First-principles data

At the r2SCAN+U+rVV10 level, CsSrCrCl6 [#149] shows a net magnetization of 0.3 μB per atom.
According to DFT-r2SCAN, Sr2Ir3As4 [#69] has an optical reflectivity R at 450 nm of 47 %, an optical reflectivity R at 550 nm of 43 %, an optical reflectivity R at 633 nm of 43 % and an optical reflectivity R at 650 nm of 42 %.
According to r2SCAN+rVV10, HgSn2As2 [R-3m] has an interband ε2 averaged over 800–2500 nm of 19.
At the DFT-r2SCAN level, Ba2In2Si3O10S [#29] shows a G of 44.5 GPa, a Young's modulus E of 115 GPa, a Poisson coefficient of 0.29, a crystallographic density Dx of 4.80 g/cm^3, a K of 87.7 GPa and a universal anisotropy index (5G_V/GR + KV/KR − 6) of 0.21. As measured, Ba2In2Si3O10S (orthorhombic) has a density of 4.837 g/cm³ (calculated from X-ray cell).
At the r2SCAN shifted to the HSE06 gap level, Na2Ti2Si2O9 [#60] shows a RI (long-wavelength limit) of 1.87, an electronic contribution to the dielectric constant of 3.50, a refractive index at 589 nm of 1.91, a birefringence Δn at long wavelengths of 0.066, a Δn at 589 nm of 0.073 and an Abbe number of 30. Measurements on it find a refractive index of 2.01 (ramsayite, at 589 nm, single listed index).
According to DFT-r2SCAN, Sc4AuC2Sb [#187] has an interband ε2 averaged over 800–2500 nm of 22.
According to DFT-r2SCAN, VIr3 [#59] has an average Bader volume of V of 8.4 Å3 and an average Bader volume of Ir of 15.6 Å3.
At the r2SCAN+rVV10 level, C20H13Cl2N3 [P-1] shows an energy offset between the first and second valence bands of 0.06 eV.